Calculated properties

## ScMoI2Br4 (Pmma, orthorhombic)
r2SCAN+U+rVV10 results
largest atomic moment: 2.28 μB
magnetisation: 0.00 T
lead of parallel spins over the best other order: -123 meV per magnetic atom

## Fe2SnS4 (I4, tetragonal)
r2SCAN linear response results
magnon bandwidth by linear response: 229 meV
Curie-Weiss temperature by linear response: -2100 K
magnon speed by linear response: 103.6 km/s
mean-field Néel temperature by linear response: 1872 K

## CeOsB4 (Cmmm, orthorhombic)
DFT-r2SCAN results
density: 9.79 g/cm³
energy above competing phases: 3 meV/atom
cohesive energy: 6.73 eV/atom
states at Fermi level: 0.40 per eV per atom

## K5YO4 (I-42m, tetragonal)
DFT-HSE06 results
computed least direct gap: 3.83 eV